r2SCAN+rVV10//rev-vdW-DF2 predicts that the dissociation of adsorbed HCOOH into adsorbed COOH and H on CO-precovered Ru(10-15) (8.9 CO per nm²) (surface cell area 1.35 nm²) (remark: the same calculation in rev-vdW-DF2 missed its lab check on clean surfaces' barriers; the barrier may be too high, as the path starts above the reactants' lowest state; the layer rearranges into a higher form than its reference, and a lower one may exist; the search may have missed a lower arrangement of the layer; any barrier to entering the layer is left out) has an ETS − E(gas-phase reactant) of -0.75 eV. rev-vdW-DF2 gives decomposition of adsorbed RhCl(PF3)2 to adsorbed RhCl(PF3) and adsorbed PF3 on Rh(211) with 5.6 preadsorbed Cl atoms per nm² (surface cell area 1.78 nm²) (remark: this method missed its lab check on clean surfaces' barriers) an ETS − E(gas-phase reactant) of -2.88 eV.